First-principles data

r2SCAN predicts that SrPt2Cd4 (P42/mnm) has an interband ε2 (3 eV) of 11 and an interband ε2 (5 eV) of 3.7.